Calculated properties

Crystal & Symmetry & Case & Method & Remark & Result \\
\hline
reaction of adsorbed H$_{2}$O with adsorbed I to form adsorbed HI and adsorbed OH on the Si-terminated (110) facet of Mo$_{3}$Si & - & - & harmonic transition-state theory on rev-vdW-DF2 & this method missed its lab check on barriers & log10 k$_{fwd}$ (s⁻¹ per site, unit coverages) at 200 °C 5.3; log10 k$_{fwd}$ (s⁻¹ per site, unit coverages) at 300 °C 6.5; log10 k$_{fwd}$ (s⁻¹ per site, unit coverages) at 400 °C 7.4; log10 of the site-normalized backward rate constant in s⁻¹ at unit coverages, 300 °C 11.0 \\
t-ZrO$_{2}$ (110) slab in vacuum (P42/nmc, 6 cation layers) & - & indexed on a 3.6 × 3.6 × 5.2 Å cell, bare & r²SCAN+rVV10 & not checked against measurements; it may have no barrier to the lower form; only metastable & specific surface energy (mean of both faces) 2.14 J/m^2; E − E(bulk monoclinic P21/c) 649.0 meV per cation; E$_{rel}$ with respect to the lowest minimum located for this film 114 meV per cation; abs. face-to-face vacuum-level offset 0.01 eV \\
aqueous cleavage of the Si-C bond of Si(OH)3-CH=CH2 (a cluster model of a low-k film, as made or after a plasma) by F⁻ & - & 3 further explicit waters, etchant at 1 mol/L, associative path & DLPNO-CCSD(T)/CBS//B3LYP-D4 plus ωB97M-V/SMD solvation & this method missed its lab check & Gibbs free energy of association of the separated reactants into the reactant complex at 25 °C 21.0 kJ/mol; first transition-state free energy referenced to the reactants at infinite separation (silicon–fluorine bond formation, 25 °C) 57.4 kJ/mol; G$_{rel}$ of the intermediate (adduct, 25 °C, separated reactants as reference) 40.5 kJ/mol; second transition-state free energy at 25 °C for silicon–carbon bond cleavage with 2 hydrogen transfers, referenced to infinitely separated reactants 145.4 kJ/mol; G$_{rel}$ of the product complex (25 °C, reference: infinitely separated reactants) -66.1 kJ/mol \\
Σ7 (41-50)[0001] symmetric tilt grain boundary in hcp Hf & - & - & RPBE & not checked against measurements; a lower structure may exist; the work of separation may be too high; may not be converged; may depend on the cell's size; the boundary is a wide layer & work of separation 2.90 J/m^2 \\
orthorhombic (Pca2_1) Hf$_{0.5}$Zr$_{0.5}$O$_{2}$(111) ferroelectric capacitor with W-terminated WN(0001) electrodes at zero bias & - & 6 cation planes thick, ordered alloy, NiAs-type WN strained to fit the film, abrupt single-domain model, polarization counted from cubic fluorite, at the interface that the polarization points away from & r²SCAN+rVV10 & not checked against measurements & d(outermost film cations–first electrode plane) 2.86 Å; buckling of the interfacial electrode plane 0.24 Å; Bader charge summed over the near half of the electrode, per interface area 2.40 e/nm²; avg. Bader charge, outermost film O -1.27 e; z(outermost O) − z(outermost cations) in the film (z pointing outward) 1.21 Å \\
amorphous SiO$_{2}$ with 4.1 OH/nm² & - & reaction C4H12NOSi* + H* → C4H13NOSi at a full inhibitor layer of bis(dimethylamino)dimethylsilane (bound by SiMe2(NMe2)2 + H* → SiC4H12N* + C2H7N; 2.1 per nm²), 1.45 nm² cell & transition-state theory on HSE06-D3(BJ)//r²SCAN+rVV10 & r2SCAN+rVV10 missed its lab check on layers' densities and losses; a lower path may exist; one patch of a glass that a learned potential made; the adsorbed product is no minimum; the loss may only thin the layer; the products lie above the transition state; the slab has a lower form & log10 of the net rate per site in s⁻¹ at 150 °C, for this reaction in the absence of competing ones -9.0; log10 of the net rate per site in s⁻¹ at 250 °C, for this reaction in the absence of competing ones -3.8; log10 of the net rate per site in s⁻¹ at 350 °C, for this reaction in the absence of competing ones -0.5; log10 of the net rate per site in s⁻¹ at 450 °C, for this reaction in the absence of competing ones 1.5 \\
one absorbed water molecule (undissociated or split into a hydroxyl pair) in an amorphous oxide with cation ratio In:Ga:Zn = 5:1:3 & - & at a site beside a void where it rests at charge 0 as two hydroxyls, with O bonded to In at 2.15 Å, In at 2.31 Å, and O bonded to Zn at 2.25 Å, In at 2.35 Å, In at 2.42 Å & HSE06 & a learned potential made the glass; not checked against measurements, and a related check on crystals missed; one site in one model; includes a lasting rearrangement of the glass & energy of two hydroxyls relative to the intact molecule -1.20 eV \\
amorphous oxide of indium, tungsten and zinc, metal atomic ratio 3:1:2 & - & - & r2SCAN & a learned potential made the glass; not checked against measurements & mean CN(O) 3.24 \\
Ge–Sn bond cleavage in GeF$_{3}$-SnH$_{3}$ (a cluster model of GeSn) by HF in aqueous solution & - & 3 further explicit waters, etchant at 1 mol/L, a second alternative to the lowest path found, associative path & PBE0-D3(BJ)/SMD//B3LYP-D4 & this method missed its lab check & activation free energy at 25 °C (largest rise from the reactants or any earlier minimum) 188.0 kJ/mol \\
pristine iridium (111) substrate & - & Ir atom (bonded to 6 C, and to 3 Ir of the surface) of intact adsorbed (1,3-cyclohexadiene)(methylcyclopentadienyl)iridium, coverage 0.98 per nm² & r²SCAN+rVV10 & partly dissociated, with a bond stretched by over 18% & smallest bonded Ir–C distance 2.09 Å; largest bonded Ir–C distance 2.30 Å; shortest bond length Ir-Ir (to the surface) 2.65 Å; longest bond length Ir-Ir (to the surface) 2.84 Å; Δz above the uppermost heavy atom of the adsorbate-free surface 2.3 Å \\
amorphous Ga-Zn-O with Ga:Zn = 5:1 & - & O atom (bonded to 3 Ga; 2.13 Å from the defect) at an O vacancy (charge +2; the missing O was bonded to 4 Ga; nearest metals Ga at 1.9 Å, Ga at 2.1 Å, Ga at 2.2 Å, Ga at 2.4 Å and Ga at 3.6 Å) & HSE06 on r²SCAN geometries & such values missed their lab check; a learned potential made the glass & NQCC C_Q for ¹⁷O 7.60 MHz \\
tetragonal TiBaO$_{3}$ & P4mm & Co atom occupying a Ti lattice site & r²SCAN with HSE06 band edges & the perfect host is probably unstable at 0 K; less sure for a partly filled d or f shell; a charge may not be stable; the host's gap is unsure; this method missed its lab check & E(0/+) - E$_{VBM}$ 0.96 eV; E$_{CBM}$ - E(0/+) 2.34 eV; E(−/0) - E$_{VBM}$ 1.01 eV; E$_{CBM}$ - E(−/0) 2.30 eV; E(3−/2−) - E$_{VBM}$ 3.06 eV; E$_{CBM}$ - E(3−/2−) 0.25 eV \\